Q: What does HSE06@PBE give for the NaMgSb (100) surface (P4/nmm) (11.5 Å thick film)?
A: The theoretical lowest direct bandgap is 1.447 eV.

Task: estimate the DFT (PBEsol) result for the (100) surface of Rb2MnHgCl6 (Fm-3m) (14.4 Å film) (remark: not the ground state).
Answer: ionization energy 5.24 eV

Q: What does SevenNet-l3i5 (machine-learned potential) give for MgHg2Se3 (Imm2)?
A: The bulk modulus B0 is 42 GPa.

Task: estimate the HSE06 hybrid DFT result for KMnSbI6 (P312).
Answer: E_form -0.92 eV per atom

Q: What does optB88-vdW give for the Sc4Ru3Si (110) surface (P4/mmm) (11.4 Å thick film) (remark: doubtful: it includes the strain energy of another functional's geometry)?
A: The E_surf is 1.86 J m-2.

Task: estimate the r2SCAN meta-GGA result for the Sc2Te (100) surface (C2/m) (22.5 Å thick film).
Answer: density of electronic states g(E) within roughly 0.2 eV on either side of the Fermi level 0.892 states/eV per atom

Q: What does HSE06 hybrid DFT give for the Y3Rh2In (110) surface (P4/mmm) (4.8 Å thick film) (remark: doubtful: it includes the strain energy of another functional's geometry)?
A: The E_surf is 1.03 J m-2.

Task: estimate the DFT (PBEsol) result for a neutral Zn vacancy defect (site 2 of 2) in MnNiZn6 (P4/mmm) (32-site supercell).
Answer: density of electronic states g(E) within roughly 0.4 eV on either side of the Fermi level 0.428 states/eV per atom, spin polarization near the Fermi level -12.37 %, net magnetic moment of the simulation cell (spin only) 11.31 Bohr magnetons and maximum local spin moment 2.972 Bohr magnetons

Q: What does HSE06 hybrid DFT give for Pt3Pd7 (C2/m)?
A: The theoretical band gap is 0.00 eV.

Q: What does HSE12 give for the hexagonal zirconium(II) oxide (10-11) surface (7.8 Å thick film)?
A: The density of electronic states g(E) within roughly 0.2 eV on either side of the Fermi level is 0.159 states/eV per atom.

Task: estimate the rev-vdW-DF2+U result for a Pt atom occupying a Ge lattice site in orthorhombic copper metagermanate (1 in every 8 substituted) (remark: not the ground state).
Answer: net magnetic moment of the simulation cell (spin only) 8 Bohr magnetons and maximum local spin moment 0.688 Bohr magnetons

Q: What does r2SCAN+D3(BJ) give for a sheet of 4H-cadmium(II) bromide (number of layers: 2) (remark: doubtful)?
A: The orientationally averaged effective hole mass (harmonic average) is 0.946 m_0.